rev-vdW-DF2//r2SCAN+rVV10 gives the etch step (*O)Si(OH)3 + H2O(g) + NH3(g) → *OH + NH3(g) + Si(OH)4(g) (H2O breaking the last Si-O back bond, with NH3 as the proton's relay; once the site has reacted with 2 H2O) on (101) surface of α-cristobalite SiO2 with a single-silanol density of 4.9 nm⁻² (simulation box with 1.63 nm² in-plane area) (remark: not checked against measurements) an energy of co-adsorption of both molecules prior to reaction (exothermic negative) of -1.28 eV, an overall reaction energy (isolated reactants to isolated products) of 0.61 eV, a ΔE (separated reactants → adsorbed products) of -0.97 eV and a combined desorption energy of the two volatile products of 1.58 eV.